NZP-type As3NaO12Zr2 by r2SCAN => 298 K rms displacement ⟨u_c²⟩^(1/2) of oxygen atoms 0.123 Å, u_rms of O perpendicular to c at 298 K 0.123 Å
Ag3CuIn4Te8 [No. 81] by r2SCAN+rVV10 => 298 K rms displacement ⟨u_c²⟩^(1/2) of silver atoms 0.175 Å, u_rms of Ag perpendicular to c at 298 K 0.180 Å, 298 K rms displacement ⟨u_c²⟩^(1/2) of copper atoms 0.151 Å, u_rms of Cu perpendicular to c at 298 K 0.151 Å, 298 K rms displacement ⟨u_c²⟩^(1/2) of indium atoms 0.131 Å, u_rms of In perpendicular to c at 298 K 0.136 Å
Cr2GaV [No. 40] by r2SCAN => root mean square displacement (RMSD) of V along the crystallographic a axis at 298 K 0.070 Å, rms displacement u_rms of V along [010] at T = 298 K 0.069 Å, 298 K rms displacement ⟨u_c²⟩^(1/2) of vanadium atoms 0.069 Å, root mean square displacement (RMSD) of Cr along the crystallographic a axis at 298 K 0.070 Å, rms displacement u_rms of Cr along [010] at T = 298 K 0.071 Å, 298 K rms displacement ⟨u_c²⟩^(1/2) of chromium atoms 0.073 Å
ZrAl3-type Pd3In [I4/mmm] by r2SCAN => 298 K rms displacement ⟨u_c²⟩^(1/2) of palladium atoms 0.082 Å, u_rms of Pd perpendicular to c at 298 K 0.080 Å, 298 K rms displacement ⟨u_c²⟩^(1/2) of indium atoms 0.077 Å, u_rms of In perpendicular to c at 298 K 0.079 Å
As4Sc5Te [No. 71] by r2SCAN => root mean square displacement (RMSD) of Te along the crystallographic a axis at 298 K 0.081 Å, rms displacement u_rms of Te along [010] at T = 298 K 0.071 Å, 298 K rms displacement ⟨u_c²⟩^(1/2) of tellurium atoms 0.077 Å
ilmenite NiTiO3 [R-3] by r2SCAN+U => 298 K rms displacement ⟨u_c²⟩^(1/2) of nickel atoms 0.065 Å, u_rms of Ni perpendicular to c at 298 K 0.064 Å, 298 K rms displacement ⟨u_c²⟩^(1/2) of titanium atoms 0.062 Å, u_rms of Ti perpendicular to c at 298 K 0.061 Å, 298 K rms displacement ⟨u_c²⟩^(1/2) of oxygen atoms 0.073 Å, u_rms of O perpendicular to c at 298 K 0.068 Å
MnO6SeSr [No. 149] by r2SCAN+U => 298 K rms displacement ⟨u_c²⟩^(1/2) of oxygen atoms 0.087 Å, u_rms of O perpendicular to c at 298 K 0.079 Å
ErRhSi [No. 62] by r2SCAN => root mean square displacement (RMSD) of Si along the crystallographic a axis at 298 K 0.071 Å, rms displacement u_rms of Si along [010] at T = 298 K 0.069 Å, 298 K rms displacement ⟨u_c²⟩^(1/2) of silicon atoms 0.086 Å
IrO6PtZn [No. 163] by r2SCAN => 298 K rms displacement ⟨u_c²⟩^(1/2) of oxygen atoms 0.088 Å, u_rms of O perpendicular to c at 298 K 0.075 Å
CoNOZn [No. 129] by r2SCAN => 298 K rms displacement ⟨u_c²⟩^(1/2) of zinc atoms 0.131 Å, u_rms of Zn perpendicular to c at 298 K 0.080 Å, 298 K rms displacement ⟨u_c²⟩^(1/2) of cobalt atoms 0.079 Å, u_rms of Co perpendicular to c at 298 K 0.073 Å, 298 K rms displacement ⟨u_c²⟩^(1/2) of oxygen atoms 0.104 Å, u_rms of O perpendicular to c at 298 K 0.078 Å
CaIn4MgS8 [No. 160] by r2SCAN => 298 K rms displacement ⟨u_c²⟩^(1/2) of sulfur atoms 0.116 Å, u_rms of S perpendicular to c at 298 K 0.115 Å
Pb2(CO3)Br2 [P4/mbm] by r2SCAN => 298 K rms displacement ⟨u_c²⟩^(1/2) of lead atoms 0.138 Å, u_rms of Pb perpendicular to c at 298 K 0.162 Å, 298 K rms displacement ⟨u_c²⟩^(1/2) of carbon atoms 0.107 Å, u_rms of C perpendicular to c at 298 K 0.112 Å, 298 K rms displacement ⟨u_c²⟩^(1/2) of oxygen atoms 0.125 Å, u_rms of O perpendicular to c at 298 K 0.142 Å
BaGa2O3S [No. 44] by r2SCAN => root mean square displacement (RMSD) of O along the crystallographic a axis at 298 K 0.115 Å, rms displacement u_rms of O along [010] at T = 298 K 0.125 Å, 298 K rms displacement ⟨u_c²⟩^(1/2) of oxygen atoms 0.096 Å, root mean square displacement (RMSD) of S along the crystallographic a axis at 298 K 0.104 Å, rms displacement u_rms of S along [010] at T = 298 K 0.093 Å, 298 K rms displacement ⟨u_c²⟩^(1/2) of sulfur atoms 0.092 Å
Mg2N4WZn [No. 121] by r2SCAN => 298 K rms displacement ⟨u_c²⟩^(1/2) of nitrogen atoms 0.075 Å, u_rms of N perpendicular to c at 298 K 0.072 Å
CoMgO8P2Sr [No. 2] by r2SCAN+U => root mean square displacement (RMSD) of O along the crystallographic a axis at 298 K 0.093 Å, rms displacement u_rms of O along [010] at T = 298 K 0.108 Å, 298 K rms displacement ⟨u_c²⟩^(1/2) of oxygen atoms 0.100 Å
CdMo3O12Th [No. 176] by r2SCAN => 298 K rms displacement ⟨u_c²⟩^(1/2) of oxygen atoms 0.127 Å, u_rms of O perpendicular to c at 298 K 0.123 Å